Computed values

compound  system  theory  remark  electron-impact ionization rate coefficient (Maxwellian electrons, kT = 2 eV) [m³/s]  electron-impact ionization rate coefficient (Maxwellian electrons, kT = 3 eV) [m³/s]  electron-impact ionization rate coefficient (Maxwellian electrons, kT = 5 eV) [m³/s]  electron-impact ionization rate coefficient (Maxwellian electrons, kT = 10 eV) [m³/s]
gaseous Fe(CO)2  name: dicarbonyliron  binary-encounter-Bethe (BEB) theory on G0W0 levels//ωB97X-D3(BJ)  not checked against measurements  7.9e-16  3.8e-15  1.7e-14  7.4e-14